Computed values

[HSE06 hybrid DFT] La3B4 (space group Immm, #71): calculated band gap E_g = 0.00 eV
[HSE06 hybrid DFT] Ru2Co2CuAl5 (space group P4/mmm, #123), (101) slab, t_film = 11.6 Å (remark: doubtful: it includes the strain energy of another functional's geometry): surface energy σ = 2.14 J/m2
[rVV10] Pt4SSe4Te3 (space group P1, #1): lattice parameter a = 3.910 Å, b = 6.745 Å, c = 11.40 Å
[r2SCAN+SOC] La3In2Ga (space group P-3m1, #164), (10-10) slab, t_film = 9.4 Å: electron work function = 3.04 eV
[HSE06 hybrid DFT] Y4Zn3In (space group R-3m), Hg substituting for In, 1 in 4: energy of substitution = 0.01 eV
[r2SCAN meta-GGA] ordered NbAs0.375P0.625 (space group Cmm2, #35), neutral As-on-P antisite defect (site 2 of 3), 32-atom host supercell, chemical potentials taken from the elemental phases: formation energy = 0.64 eV
[r2SCAN+rVV10] MoCoPt14 (space group P4/mmm), neutral Pt vacancy (site 5 of 5), 32-atom cell: density of states within about 0.4 eV of the Fermi energy = 0.999 states/eV per atom, spin polarisation of the electronic states near the Fermi level = -1.68 %, total spin magnetic moment of the cell = 6.549 μB, maximum site-projected spin moment = 2.368 μB
[DFT-LDA] WMoS3Se (space group Pmn2_1, #31), two-dimensional crystal, 2 monolayers (remark: doubtful): valence band maximum below the vacuum level = 5.91 eV